compound; symmetry; method; remark; result
ZnP₂; P3̄m1, No. 164; r²SCAN+rVV10; -; lowest ω_opt(Γ) (< 0 if imaginary) 134.9 cm⁻¹
AuNCO; Cmcm, No. 63; PET-OMAD-S (machine-learned potential); doubtful: it relaxed to a cell whose proportions differ from the given one's by over 8%; volume 16.3 A^3/atom
K₂SiH₆; P3̄m1, No. 164; DFT-LDA; -; Debye temperature from elastic constants 467.7 K
Sn₂Ge₉C; P3m1, No. 156; SevenNet-0 (machine-learned potential); doubtful: it relaxed to a cell whose proportions differ from the given one's by over 8%; volume 23.3 A^3/atom